{"compound": "the Σ99 (557)[1-10] symmetric tilt grain boundary in diamond-cubic Si", "method": "HSE06", "remark": "from thin grains and few k-points, so it can be tenths of an eV off; a lower structure may exist; the cell has a built-in field; may depend on the cell's size", "calculated Eg [eV]": 1.33, "EHO − E_VBM(bulk) [eV]": -0.13, "lowest unoccupied state energy referenced to the bulk conduction-band minimum [eV]": 0.06}